First-principles data

crystal & space group & system & method & theoretical energy band gap [eV] \\
\hline
monoclinic KPb$_{2}$Rb$_{3}$Zn$_{2}$ & Pm & under biaxial strain of -2.25% in the (001) plane, other dimensions fixed & CAM-B3LYP & 2.68 \\